* orthorhombic TiRu6Al5 in Cmmm, (0 1 0)-oriented surface, 12.7 Å film: DFT (r2SCAN) near-Fermi-level density of states (DOS, window half-width ≈ 0.2 eV) 0.815 states/eV per atom